First-principles data

RuNi(11-20) surface [P3m1], 6.6 Å slab by HSEsol => vacuum work function 4.59 eV
TbPd2Ge2 [I4/mmm], (100) surface, 8.4 Å film by PBEsol => vacuum work function 4.22 eV
Hf<sub>2</sub>TiN<sub>2</sub>(001) surface [C2/m], 5.6 Å slab by r²SCAN => vacuum work function 3.02 eV
Ta<sub>3</sub>W<sub>2</sub>C<sub>5</sub>(010) surface [Immm], 8.8 Å slab by HSE06 (remark: doubtful) => vacuum work function 3.82 eV
Mg<sub>4</sub>Pd<sub>2</sub>Ag<sub>3</sub>(10-10) surface [P-3m1], 7.8 Å slab by r2SCAN+D3(BJ)-ATM => vacuum work function 3.99 eV
lead(II) iodide (PbI<sub>2</sub>), silver on the lead site (Ag<sub>Pb</sub>) in a sheet, site fraction 1/12 by PBEsol => vacuum work function 6.09 eV
MgAg<sub>3</sub>In<sub>3</sub>(10-11) surface [R-3], 12.7 Å slab by HSE06 => vacuum work function 4.03 eV
NbPtSe<sub>2</sub>Te<sub>2</sub>, nanosheet by PBEsol (remark: doubtful) => vacuum work function 4.42 eV
Pd<sub>4</sub>Ag<sub>3</sub>, slab cut parallel to the (101) plane, roughly 8 Å in thickness, a {771} face of the cubic parent, outermost silver substituted with gold by PBEsol => vacuum work function 4.94 eV
tetrataenite (NiFe), (110)-oriented surface, 8.7 Å slab by PBEsol => vacuum work function 4.73 eV
Hf<sub>2</sub>Zn(100) surface [I4/mmm], 8.0 Å slab by r²SCAN => vacuum work function 3.61 eV
V<sub>2</sub>In(100) surface [I4/mmm], 6.3 Å slab by r²SCAN => vacuum work function 3.60 eV
FeCo<sub>2</sub>Pt(110) surface [P4mm], 3.7 Å slab by HSEsol (remark: doubtful: the cells may be in different spin or electronic states, so their differences needn't come from the stated change) => vacuum work function 4.64 eV
HfTa<sub>3</sub>C<sub>2</sub>As<sub>2</sub>(11-20) surface [P3m1], 6.6 Å slab by HISS => vacuum work function 4.24 eV
Ta<sub>2</sub>Mo<sub>2</sub>C<sub>3</sub>(001) surface [C2/m], 5.2 Å slab by HSE06 => vacuum work function 3.95 eV
HfTiFeIr(110) surface [F-43m], 8.8 Å slab by r²SCAN (remark: doubtful) => vacuum work function 4.27 eV
Zn<sub>2</sub>Ga<sub>2</sub>Al<sub>3</sub>(100) surface [C2/m], 5.7 Å slab by PBEsol => vacuum work function 4.25 eV
MoPAs(110) surface [C2/m], 8.9 Å slab by HSE06 => vacuum work function 4.83 eV
Nb<sub>2</sub>VSi<sub>2</sub>(101) surface [P4/mbm], 12.4 Å slab by PBEsol => vacuum work function 4.03 eV
IrNiO<sub>4</sub>, slab cut parallel to the (001) plane, approximately 10 Å thick, indexed in the unit cell of the ordered structure by MS1 (remark: doubtful) => vacuum work function 5.98 eV
MgTiCuIn, slab cut parallel to the (110) plane, thickness ~11 Å, Sn replacing the outermost In atoms by HSE06 (remark: doubtful) => vacuum work function 3.96 eV
Ba<sub>3</sub>Ge<sub>4</sub>(010) surface [Immm], 7.5 Å slab by r²SCAN => vacuum work function 3.29 eV
BaAl<sub>2</sub>Ge<sub>2</sub>(101) surface [I4/mmm], 16.1 Å slab by HSE06 => vacuum work function 4.03 eV
Hf<sub>2</sub>AlB<sub>6</sub>(10-10) surface [P6/mmm], 13.9 Å slab by optB88-vdW => vacuum work function 4.68 eV